First-principles data

crystal & space group & system & theory & volume [Å³/atom] \\
\hline
Li2PtH6 & Fm-3m & +3.6% biaxial strain in the (001) plane & r2SCAN & 8.7 \\